Computed values

Within r²SCAN, an O atom (bonded to 2 Ga and 1 Zn; 3.48 Å from the defect) at an O vacancy (charge +2; the missing O was bonded to 2 In, 1 Ga and 1 Zn; nearest metals Zn at 2.5 Å, In at 2.5 Å, Ga at 2.7 Å, In at 2.8 Å and Zn at 3.1 Å) in amorphous InGaZnO4 (remark: such values missed their lab check; a learned potential made the glass) is found to have a ¹⁷O quadrupole coupling C_Q (eQV_zz/h) of 5.49 MHz and an asymmetry ηQ of the quadrupole coupling tensor of 0.56.
Within r²SCAN, an O atom (bonded to 3 In and 1 Zn; 3.35 Å from the defect) at an O vacancy (charge 0; the missing O was bonded to 2 In, 1 Ga and 1 Zn; nearest metals Zn at 1.4 Å, In at 2.3 Å, In at 2.4 Å, Ga at 2.4 Å and Zn at 3.5 Å) in amorphous In-Ga-Zn-O (In:Ga:Zn = 2:1:1) (remark: such values missed their lab check; a learned potential made the glass; it may ionize in a larger cell; the sign means little, as η is near 1) is found to have a ¹⁷O quadrupole coupling C_Q (eQV_zz/h) of 2.54 MHz and an asymmetry ηQ of the quadrupole coupling tensor of 0.92.
Within r²SCAN, an O atom (bonded to 4 In; 3.53 Å from the defect) at interstitial H (charge +1; as a hydroxyl; nearest metals In at 2.7 Å, In at 2.7 Å, In at 2.8 Å, In at 2.8 Å and In at 2.9 Å) in amorphous In-Ga-Zn oxide (In:Ga:Zn = 10:1:1) (remark: such values missed their lab check; a learned potential made the glass) is found to have a ¹⁷O quadrupole coupling C_Q (eQV_zz/h) of 2.05 MHz and an asymmetry ηQ of the quadrupole coupling tensor of 0.60.
Within LAK on r²SCAN geometries, an O atom (bonded to 3 In and 1 Zn; 2.75 Å from the defect) at an O vacancy holding two H (charge 0; as two H on metals; the missing O was bonded to 3 In and 1 Zn; nearest metals In at 2.0 Å, In at 2.5 Å, Zn at 2.5 Å, In at 2.7 Å and In at 2.8 Å) in amorphous In-Ga-Zn-O (In:Ga:Zn = 5:1:3) (remark: such values missed their lab check; a learned potential made the glass; includes a lasting rearrangement of the glass) is found to have a ¹⁷O quadrupole coupling C_Q (eQV_zz/h) of 2.91 MHz.
An O atom (bonded to 1 In, 1 Ga and 1 Zn; 3.42 Å from the defect) at interstitial H (charge +1; as a hydroxyl; nearest metals Zn at 2.3 Å, In at 2.4 Å, In at 2.5 Å, Zn at 2.6 Å and In at 3.0 Å) in amorphous In-Ga-Zn-O (In:Ga:Zn = 5:1:6) was studied in LAK on r²SCAN geometries (remark: such values missed their lab check; a learned potential made the glass), where its ¹⁷O quadrupole coupling C_Q (eQV_zz/h) equals 4.54 MHz.